zinc-blende gallium monoarsenide (F-43m, #216); r2SCAN meta-GGA; D_calc: 5.27 g/cc; cohesive energy: 3.30 eV atom⁻¹ [experimental value: density = 5.316 g/cm³ (zincblende, 300 K), cohesive energy = 3.26 eV per atom (bulk 3D crystal)]
Bi3AlO6 (Cmc2_1, #36); HSE06 hybrid DFT; computed Eg (direct): 4.02 eV; computed band gap with SOC: 3.13 eV
Y7Zr8IrN16 (P-1, #2); r2SCAN meta-GGA; D_calc: 7.04 g/cc; cohesive energy: 6.72 eV atom⁻¹; electronic density of states at the Fermi level N(EF): 0.272 per eV per atom
(1 1 1) bismuth iridate pyrochlore surface; r2SCAN meta-GGA (remark: on the first side of (111), C next to Ir, H to Ir and O); r2SCAN E_act for CH4_ads dissociation: 0.86 eV; r2SCAN activation energy for CH4 dissociation from the gas phase: 0.568 eV; transition-state (TS) energy for CH4 splitting at the r2SCAN level: 0.57 eV
Zr4SnSi7 (P-1); r2SCAN meta-GGA; surface energy γ of the lowest-energy face in its most stable termination: 0.96 J m⁻²; Φ (lowest-energy face, lowest-energy termination): 4.60 eV
LuCuS2 (P3m1, #156); HSE06 hybrid DFT; minimum site-exchange energy of two unlike atoms: 1.97 eV
DyBiBr6 (C2); HSE06 hybrid DFT (remark: 4f levels left out); computed Eg (direct): 4.43 eV
Ta2NbTe6 (Cm); r2SCAN+D4; D_calc: 8.34 g/cc; energy above the convex hull of competing phases: 11 meV per atom; electronic density of states at the Fermi level N(EF): 0.35 per eV per atom
(0 1 1) RbPrZnSe3 surface (Cmcm, #63); r2SCAN meta-GGA; surface energy per unit area: 0.39 J m⁻²
Ca3Ga2N4 (I4_1/acd, #142); HSE06 hybrid DFT; computed energy gap: 2.79 eV
(01-12) tristrontium tungstate surface (R-3, #148); r2SCAN meta-GGA; surface energy per unit area: 0.94 J m⁻²
calcite-type aluminium orthoborate; r2SCAN meta-GGA; depth of the hole polaron level: 1.91 eV; EST(h⁺): 0.622 eV
Pb2WO5 (C2/m, #12); r2SCAN+rVV10; D_calc: 8.26 g/cc; energy above the convex hull of competing phases: 18 meV per atom; cohesive energy: 5.46 eV atom⁻¹
Zr10Sb7 (Pmma), no spin; r2SCAN meta-GGA; D_calc: 7.68 g/cc; cohesive energy: 5.15 eV atom⁻¹; electronic density of states at the Fermi level N(EF): 0.677 per eV per atom
Pd5PbSi (P4/mmm, #123); r2SCAN meta-GGA; bulk modulus B: 157 GPa
Mn4Fe3Al (Cm); r2SCAN meta-GGA; volume per atom: 13.2 Å³ per atom
Ta2CN (P4/mmm); r2SCAN meta-GGA; bulk modulus B: 347 GPa
(1 0 0) Pr3CdN surface (Pm-3m, #221); r2SCAN meta-GGA; surface energy per unit area: 0.86 J m⁻²
Cu3Au-type La3In (Pm-3m, #221); DFT (PBEsol); computed energy gap: 0.00 eV [experimental value: band gap = 0 eV (a metal, no gap)]
scheelite-type barium molybdate(VI) (I4_1/a, #88), carriers: electrons; PBEsol, with HSE06's band energies (remark: not converged); electron weighted mobility μw (mobility × DOS mass^(3/2)): 17 cm²/Vs; electron momentum relaxation time: 3 fs
Sc3SbTe2 (C2/m); r2SCAN+rVV10; total magnetic moment per atom: 0.00 Bohr magnetons per atom
BiTeO4 (Cc, #9); r2SCAN meta-GGA; D_calc: 7.90 g/cc; energy above the convex hull of competing phases: -17 meV per atom; cohesive energy: 3.88 eV atom⁻¹
In4Se3S2 (C2/m, #12); HSE06 hybrid DFT; computed Eg (direct): 1.98 eV
Ti4NbN5 (I4/m, #87); r2SCAN meta-GGA; total magnetic moment per atom: 0.00 Bohr magnetons per atom
Ir2InB2 (I4/mmm, #139); r2SCAN meta-GGA; computed energy gap: 0.00 eV
Ce5GeSb3 (P63/mcm); r2SCAN meta-GGA; formation energy per atom: -1.16 eV atom⁻¹
Ca7Mg24ZnO32 (Fmmm, #69); r2SCAN0; total magnetic moment per atom: 0.00 Bohr magnetons per atom
(1 1 -1) Cs16Hg7CdI8Br24 surface (Cm, #8); r2SCAN meta-GGA; surface energy per unit area: 0.11 J m⁻²
PbSi4Te4Se (R3m, #160); the study of doping limits (r2SCAN, against HSE06's band edges); n-type pinning energy below the CBM: 0.92 eV; VBM-referenced Fermi energy at the hole-doping limit: -0.26 eV
Sc11Os4 (Fm-3m, #225); r2SCAN meta-GGA; bulk modulus B: 107 GPa
potassium tetrasilicate (P-1, #2); DD-r2SCANH; offset of the lowest direct gap above the band gap computed with DD-r²SCANH: 0.09 eV
HgMo6Se8 (R-3); r2SCAN meta-GGA; computed energy gap: 0.00 eV